When AgAu₅Zn₂ in Pbam is calculated with r2SCAN meta-GGA, the mean net atomic charge of Ag from Bader analysis is 0.16 e, the mean net atomic charge of Au from Bader analysis is -0.29 e and the mean net atomic charge of Zn from Bader analysis is 0.65 e.